Computed values

Q: What does DFT-r2SCAN give for α-boron trioxide?
A: The density is 2.53 g/cc, the energy above the lowest-energy combination of other phases is -1885 meV/atom and the atomisation energy per atom is 6.69 eV/atom.
Measurements on it find a density of 2.56 g/cm³ (B2O3-I (hexagonal)) and a cohesive energy of 6.4718 eV per atom (hexagonal, 0 K).

Task: estimate the DFT-r2SCAN result for Ir2Pt3P10 (space group P21/c).
Answer: density 9.17 g/cc, energy above the lowest-energy combination of other phases 13 meV/atom and atomisation energy per atom 5.14 eV/atom